Compound & Space group & Method & Density of electronic states g(E) within roughly 0.2 eV on either side of the Fermi level [states/eV per atom] \\
\hline
CaNiAlSi2 & #119 & LDA & 0.248 \\